Simulation summary

| Compound | Symmetry | Case | Method | Surface energy [J/m2] | observed |
|---|---|---|---|---|---|
| orthorhombic PtGe2 (platinum digermanide) | No. 58 | (100) facet | DFT (r2SCAN) | 1.18 | - |
| (001)-oriented monoclinic KIn3Cl4 surface | No. 11 | - | r2SCAN+rVV10 | 0.17 | - |
| (112)-oriented tetragonal ThNi2Si2 surface | No. 139 | no spin | DFT (PBE) | 1.66 | - |
| (001)-oriented tetragonal AcTcSi surface | No. 129 | - | DFT (r2SCAN) | 0.34 | - |
| (001)-oriented tetragonal CaCuSb surface | No. 129 | - | DFT (r2SCAN) | 0.44 | - |
| (100)-oriented Cr3Si-type Ti3Pt surface | - | - | r2SCAN+rVV10 | 2.50 | - |
| (112)-oriented tetragonal AcPtP surface | No. 109 | - | DFT (r2SCAN) | 0.91 | - |
| (112)-oriented tetragonal ThOsSi3 surface | No. 107 | - | DFT (r2SCAN) | 1.60 | - |
| (01-12)-oriented ilmenite-type NaMgCl3 surface | - | - | r2SCAN+rVV10 | 0.32 | - |
| CsLi2Pt6 | P-62m | (0001) surface | DFT (PBE) | 0.31 | - |
| Zr8P9Se7 | P4mm | (001) surface | r2SCAN+rVV10 | 0.33 | - |
| (110)-oriented cubic RhBe surface | No. 221 | - | DFT (PBE) | 2.26 | - |
| orthorhombic Ca2Pb (dicalcium plumbide) | No. 62 | (001) facet | rev-vdW-DF2 | 0.73 | - |
| (101)-oriented tetragonal Ta2Os surface | No. 139 | - | DFT (r2SCAN) | 3.07 | - |
| (10-12)-oriented hexagonal Mo3B2S9 surface | No. 189 | - | r2SCAN+rVV10 | 1.07 | - |
| (001)-oriented fcc lead surface | - | - | DFT (r2SCAN) | 0.29 | Pb (fcc, Fm-3m): mean surface energy 0.61 J/m² (value for 0 K) |
| BaPd2Si | Pnma | (010) surface | DFT (r2SCAN) | 0.90 | - |
| (100)-oriented tetragonal BaGa2Te4 surface | No. 125 | - | r2SCAN+rVV10 | 0.34 | - |
| (111)-oriented cubic CaLaNi4 surface | No. 216 | another cut, no spin | DFT (r2SCAN) | 1.19 | - |
| (100)-oriented tetragonal CrBe surface | No. 123 | no spin | DFT (PBE) | 3.07 | - |
| (010)-oriented orthorhombic CuZn3Te4 surface | No. 31 | - | DFT (PBE) | 0.24 | - |
| (110)-oriented tetragonal La2AsTe surface | No. 123 | - | DFT (PBE) | 0.43 | - |
| cubic Nd2Ti2O7 (neodymium dititanate) | No. 227 | (331) facet, another cut | DFT (r2SCAN) | 1.16 | - |
| (0001)-oriented hexagonal Th5Sn3 surface | No. 193 | another cut | DFT (PBE) | 1.10 | - |